Task: estimate the r²SCAN+D3(BJ) result for ordered InTe<sub>0.25</sub>Se<sub>0.5</sub>S<sub>0.25</sub> (No. 156).
Answer: orientationally averaged effective hole mass (harmonic average) 0.281 m0

Task: estimate the DFT-LDA result for Ga<sub>2</sub>Si<sub>2</sub>O<sub>7</sub> (No. 12) (-3.6% uniaxial strain along [001]).
Answer: orientationally averaged effective hole mass (harmonic average) 1.475 m0

Q: What does DFT (PBEsol) give for vacancy-ordered double perovskite rubidium hexachloroplatinate (-0.5% biaxial strain in the (001) plane) (remark: doubtful)?
A: The orientationally averaged effective hole mass (harmonic average) is 2.545 m0.

Task: estimate the mBEEF result for ilmenite-type LiNbO3 (R-3) (+0.75% uniaxial strain along [1-100]) (remark: doubtful).
Answer: orientationally averaged effective hole mass (harmonic average) 1.844 m0

Q: What does DFT (PBEsol) give for ordered Ba<sub>2</sub>CN<sub>2</sub>BrI<sub>0.5</sub>Cl<sub>0.5</sub> (No. 1) (remark: doubtful)?
A: The orientationally averaged effective hole mass (harmonic average) is 2.805 m0.

Q: What does r²SCAN+D3(BJ) give for C6H8P2O4S (P21/m)?
A: The orientationally averaged effective hole mass (harmonic average) is 0.872 m0.

Q: What does DFT (PBEsol) give for AgKO<sub>2</sub> (No. 47) (-3% biaxial strain in the (001) plane, other dimensions held) (remark: doubtful)?
A: The orientationally averaged effective hole mass (harmonic average) is 1.565 m0.

Q: What does r²SCAN+rVV10 give for monoclinic carbon tetrabromide (No. 15) (at 4 GPa)?
A: The orientationally averaged effective hole mass (harmonic average) is 3.258 m0.

Task: estimate the vdW-DF-cx result for C<sub>3</sub>H<sub>3</sub>IO<sub>2</sub> (No. 64) (at 1 GPa).
Answer: orientationally averaged effective hole mass (harmonic average) 2.496 m0

Task: estimate the GFN1-xTB (tight binding) result for C<sub>4</sub>Si (No. 160) (+2.4% uniaxial strain along [0001]).
Answer: orientationally averaged effective hole mass (harmonic average) 0.930 m0

Task: estimate the r2SCAN meta-GGA result for Ga<sub>2</sub>AgS<sub>3</sub>I (No. 8) (remark: doubtful).
Answer: orientationally averaged effective hole mass (harmonic average) 1.141 m0

Q: What does DFT (PBEsol) give for V2OH2F2 (C2/c) (+2.4% shear strain between [010] and [001]) (remark: doubtful)?
A: The orientationally averaged effective hole mass (harmonic average) is 5.223 m0.

Q: What does rVV10 give for C7H7FO4 (P-1) (remark: doubtful)?
A: The orientationally averaged effective hole mass (harmonic average) is 2.779 m0.

Task: estimate the r2SCAN meta-GGA result for HfAl<sub>2</sub>ZnN<sub>4</sub> (No. 121) (remark: doubtful).
Answer: orientationally averaged effective hole mass (harmonic average) 2.154 m0

Task: estimate the PBEsol+D3 result for In<sub>4</sub>CdP<sub>4</sub>S (No. 160) (+2% biaxial strain in the (0001) plane, other dimensions held).
Answer: orientationally averaged effective hole mass (harmonic average) 0.119 m0

Task: estimate the DFT (PBEsol) result for strontium selenide (No. 221) (on the lattice of BaSe).
Answer: orientationally averaged effective hole mass (harmonic average) 0.378 m0